DFT results

- Ta$_{2}$O$_{5}$ (tantalum pentoxide) (Pmma): r2SCAN shifted to the HSE06 gap threshold energy for direct absorption of 1 per micrometer 4.32 eV, calculated absorption onset relative to the band gap 0.82 eV, threshold energy for direct absorption of 10 per micrometer 4.67 eV, 589 nm absorption coefficient due to k-conserving transitions 0.00 per μm, ideal solar cell efficiency for a 0.5 μm thick absorber with direct absorption only 0.0 %
- Co$_{9}$Ti$_{2}$Zr (R$\bar{3}$m): r²SCAN main component V$_{zz}$ of the EFG tensor at Zr 7.72 ×10²¹ V/m², electric field gradient asymmetry η at the zirconium nucleus 0.00, absolute value of eQV_zz/h at the zirconium nucleus 32.9 MHz, highest Zr NQR frequency 9.86 MHz, main component V$_{zz}$ of the EFG tensor at Ti 1.39 ×10²¹ V/m², electric field gradient asymmetry η at the titanium nucleus 0.00
- Hf$_{2}$IrRh$_{5}$ (Pbam): r²SCAN orbital-resolved DOS at E$_{F}$ for Hf 5d (eV⁻¹ per Hf atom) 0.53, orbital-resolved DOS at E$_{F}$ for Rh 4d (eV⁻¹ per Rh atom) 0.66, orbital-resolved DOS at E$_{F}$ for Ir 5d (eV⁻¹ per Ir atom) 0.77
- Au$_{4}$CuGa$_{2}$ (R$\bar{3}$m): r²SCAN number of electrons in occupied 3d states per Cu atom 9.8, mean energy of the filled copper 3d states measured from the Fermi level -2.79 eV, number of electrons in occupied 5d states per Au atom 9.6, mean energy of the filled gold 5d states measured from the Fermi level -4.99 eV, number of electrons in occupied 4s states per Ga atom 1.4, mean energy of the filled gallium 4s states measured from the Fermi level -7.26 eV
- Ba$_{2}$BiEuO$_{6}$ (P$\bar{1}$): r²SCAN average volume per atom 16.3 Å3/atom
- ordered Fe$_{3}$Ga$_{0.5}$Al$_{0.5}$ (Cmmm): r²SCAN mean Bader basin volume V$_{Bader}$ of Fe 12.7 Å3, mean Bader basin volume V$_{Bader}$ of Ga 13.0 Å3, mean Bader basin volume V$_{Bader}$ of Al 7.5 Å3
- Ca$_{2}$Cu$_{2}$Zn$_{15}$ (R$\bar{3}$m): r²SCAN hyperbolic window width 0.00 eV, average interband contribution to Im(ε) in the 800–2500 nm range 57
- ordered K$_{2}$MgSn$_{0.5}$Ge$_{0.5}$ (Amm2), Sn-119 Mossbauer data: r²SCAN chemical isomer shift of tin relative to SnO$_{2}$ or CaSnO$_{3}$ 2.06 mm/s, Sn quadrupole splitting -0.29 mm/s, main component V$_{zz}$ of the EFG tensor at Sn 3.44 ×10²¹ V/m², electric field gradient asymmetry η at the tin nucleus 0.24
- Cl$_{6}$SrTl$_{2}$V (R$\bar{3}$): r2SCAN+U+rVV10 magnetic moment 0.00 Bohr magnetons per atom
- CaCoIn$_{6}$ (P4/mmm): r²SCAN mean Bader basin volume V$_{Bader}$ of Ca 16.9 Å3, mean Bader basin volume V$_{Bader}$ of Co 16.1 Å3, mean Bader basin volume V$_{Bader}$ of In 26.8 Å3
- ordered CuTe$_{0.25}$Se$_{0.5}$S$_{0.25}$ (I$\bar{4}$): r²SCAN daylight transmission at 10 nm thickness 86 %, hyperbolic window width 0.00 eV, average interband contribution to Im(ε) in the 800–2500 nm range 20
- AsCr$_{2}$ (P$\bar{6}$2m): r²SCAN (ρλ)_max (worst transport axis) 55.3 ×10⁻¹⁶ Ω m², charge-current spin polarization P$_{j}$ -41 %